Computed values

Al2SnTe (space group I-42d), temperature: 600, bands: hse06, doping: 19 | r2SCAN's bands fitted to HSE06's (with spin-orbit coupling) | bandgap of the input band structure (HSE06 with spin-orbit coupling, negative if the bands overlap): 1.40 eV